First-principles data

hydroxylated monoclinic HfO2(-111), with 2.3 terminal OH and 2.3 bridging OH per nm², reaction O-H* + HfCl4 → O-HfCl3* + HCl at a full inhibitor layer of (dimethylamino)trimethylsilane (bound by SiMe3(NMe2) + H* → SiC3H9* + C2H7N; 3.1 per nm²), less one molecule per cell,, 1.31 nm² cell / ωB97M-V//r2SCAN+rVV10 (remark: not checked against measurements; the reference layer relaxed to a lower form) / reaction energy (from the separated reactants to the separated products) -1.69 eV
bare TiN(100), reaction SiMe2(C2H4CF3)(NMe2) → SiMe2(C2H4CF3)* + NMe2* (SiMe2(C2H4CF3)(NMe2) = (dimethylamino)dimethyl(3,3,3-trifluoropropyl)silane), 1.16 nm² cell, gas at 10 Pa / transition-state theory on r2SCAN+rVV10 (remark: this method missed its lab check on sticking probabilities; with estimated vibrations) / log10 of the prefactor of the reaction from the adsorbed state in s⁻¹ (250 °C) 12.2 / log10 of the rate constant of the reaction from the adsorbed state in s⁻¹ (250 °C) 1.5